First-principles data

Compound  System  Functional  Remark  Result
the gas-phase dissociation GaH(OH2) → GaH + H2O  -  PBE0-D3(BJ)//ωB97X-D3(BJ)  not checked against measurements  bond dissociation energy at 0 K 0.27 eV
a-SiOC (9 at.% C, H-free, Si$_{42}$C$_{10}$O$_{64}$ supercell)  reaction Si-O + H2 → Si-H + H-O of one molecule with one Si-O bond, lowest identified by screening such bonds  rev-vdW-DF2 on r2SCAN+rVV10 geometries  the same calculation in r2SCAN+rVV10 missed its lab check on reaction energies; the glass is a bond-switching model  overall reaction energy from the free gas molecule and guest-free glass to the product (negative if downhill) -0.16 eV
Ta(NtBu)(NEt2)3 adsorbed on Ru(0001), with a full layer of H in fcc hollows  coverage 0.63 per nm², reacted: TaC16H40N4 (with H from the surface, unbound)  rev-vdW-DF2  not checked against measurements; other products may be lower  E$_{ads}$ for reactive adsorption from the gas phase (negative if exothermic) -1.54 eV
gas-phase reaction [Cd(NH2)2]2 → 2 Cd(NH2)2  -  a collision-limit estimate on r2SCAN-D4//PBE0-D3(BJ)  not checked against measurements  log₁₀ of the upper-bound high-pressure-limit rate coefficient in s⁻¹ at 200 °C 5.6; log₁₀ of the upper-bound high-pressure-limit rate coefficient in s⁻¹ at 300 °C 7.9; log₁₀ of the upper-bound high-pressure-limit rate coefficient in s⁻¹ at 400 °C 9.5
surface reaction CH$_2$CHC(O)CHCHCCH* + O* ⟶ CHCHC(O)CHCHCCH* + OH* on the Mo(110) slab  -  rev-vdW-DF2  -  r(C···H) of the scissile bond in the transition structure 1.57 angstrom; H-O bond length in the transition state (forming bond) 1.20 angstrom; TS imaginary mode frequency with a frozen slab (absolute value) 1355 cm⁻¹; net QTAIM charge on the adsorbate in the transition state -3.38 e; ZPE difference between transition state and initial state -0.12 eV
an extra Zn atom in amorphous SiO2 with one OH group to six Si  charge 0, mean over cells' lowest sites  r2SCAN+rVV10 on r2SCAN geometries  not checked against measurements; the glass is a bond-switching model  solution energy relative to bulk Zn 0.51 eV; solution energy referenced to the isolated Zn atom -1.17 eV
HI adsorbed on Al-terminated θ-CuAl2(001) precovered with 10.9 F per nm²  1.46 nm² cell  rev-vdW-DF2  this method missed its lab check on clean surfaces; the surface itself rearranges; the layer rearranges into a lower form than its reference; an adsorbed state may be short-lived; the search may have missed a lower arrangement of the layer; may include a further rebuilding of the surface  change in adsorption energy relative to the clean surface (positive = weaker binding) 0.31 eV
(111) face of β-PbF$_2$  A = 1.35 nm² per surface cell  r2SCAN+rVV10  -  slab VBM vs. vacuum -6.68 eV; conduction band minimum of the slab relative to vacuum -1.91 eV
gas-phase dissociation MoCp(CO)2⁺ → Mo(CO)2 + Cp⁺  -  ωB97M-V//ωB97X-D3(BJ)  not checked against measurements; a ground state's spin is unsure  dissociation energy at 0 K 6.02 eV
a-In–Ga–Zn–O with cation ratio In:Ga:Zn = 2:1:1  Zn atom (bonded to 4 O; 3.35 Å from the defect) at an O vacancy holding one H (charge +1; as H on metal; the missing O was bonded to 1 Ga and 2 Zn; nearest metals Ga at 1.9 Å, Zn at 2.0 Å, Zn at 2.8 Å, Zn at 3.0 Å and Zn at 3.3 Å)  LAK on r2SCAN geometries  such values missed their lab check; a learned potential made the glass  ⁶⁷Zn quadrupolar coupling constant C_Q -11.3 MHz
dried a-SiO$_2$ substrate with strained Si exposed at the surface and free OH at 1.4 groups/nm²  reaction [C6H5N]H* + MoCl5 → [C6H5N]MoCl4* + HCl at a full inhibitor layer of aniline (bound by aniline → C6H6N* + H*; 1.4 per nm²), 1.45 nm² supercell, gas pressure 10 Pa  transition-state theory on r2SCAN+rVV10  not checked against measurements; one patch of a glass that a learned potential made; the slab has a lower form; with estimated vibrations  activation energy for reaction out of the adsorbed state from the Arrhenius equation at 400 °C 1.70 eV; log10 of the attempt frequency for reaction from the adsorbed state in s⁻¹ at 400 °C 13.6; log10 of the forward rate constant from the adsorbed state (s⁻¹) at 400 °C 0.9; log10 of the reverse rate constant in s⁻¹ at 400 °C 5.1; Arrhenius activation energy of the gaseous product's desorption step, 400 °C 0.42 eV; log10 A (s⁻¹) for desorption of the gaseous product at 400 °C 15.1
acid–base equilibrium [Co(C$_2$H$_7$NO)(H$_2$O)$_4$]²⁺ ⇌ H⁺ + [Co(C$_2$H$_7$NO)(OH)(H$_2$O)$_3$]⁺ in aqueous medium  ligand, in any protonation state: ethanolamine  LC-ωPBE-D3(BJ)/SMD//B3LYP-D4 with no outer waters and a literature proton hydration energy  the same calculation in ωB97M-V/SMD missed its lab check; the method's mean absolute error on like measurements is 4.1 log units  −log₁₀ K$_a$ (T = 25 °C) 11.3
a-In–Ga–Zn–O with cation ratio In:Ga:Zn = 4:1:1  O atom (bonded to 4 In at 2.15 to 2.21 Å), pristine, quenched model 4  r2SCAN with semicore states  such values missed their lab check; a learned potential made the glass  ¹⁷O quadrupole coupling constant (C_Q) 2.16 MHz
clean Si(100)-p(2×2) with buckled dimers  C atom (bonded to 3 H and N; one of 8 alike) of intact adsorbed Zr(NMe2)4, coverage 0.85 × 10¹⁴ cm⁻²  HSE06 ΔSCF on r2SCAN+rVV10 geometries  not checked against measurements  C 1s CLS (reference: C coordinated to 3 H and 1 N in a free Zr(NMe2)4 molecule) 0.10 eV
first transition state in the aqueous cleavage of the Si-O bond of Si(OH)2-O in the ring Si(OH)2O(SiH2O)2 (a cluster model of strained SiO2) by acid hydrolysis with H3O⁺  3 further explicit waters, etchant at 1 mol/L, associative path; at this point: Si-O forms  ωB97M-V/SMD//B3LYP-D4  -  Wiberg bond index of the Si–O bond to the leaving group 0.71; IAO charge on the central Si atom 1.91 e; leaving-oxygen IAO charge -1.01 e; bond order (Wiberg) of the nascent Si–O bond 0.19
amorphous InGaZnO$_4$  Zn atom (neighbours O at 1.90, 1.94, 2.10 and 2.17 Å; nearest metal Zn at 2.65 Å; 2.21 Å from the defect) at an O vacancy (charge +1; the missing O was bonded to 1 In, 1 Ga and 2 Zn; nearest metals Ga at 1.9 Å, Zn at 2.2 Å, Zn at 2.3 Å, In at 2.5 Å and Zn at 3.3 Å)  r2SCAN  not checked against measurements; a learned potential made the glass; it may ionize in a larger cell; the isotropic part lacks core polarization; this form is never the stable one in HSE06  isotropic value of the ⁶⁷Zn hyperfine A tensor 17.4 MHz; smallest-magnitude ⁶⁷Zn A-tensor principal component 14.6 MHz; intermediate-magnitude ⁶⁷Zn A-tensor principal component 17.7 MHz; largest-magnitude principal value of the ⁶⁷Zn hyperfine tensor 19.9 MHz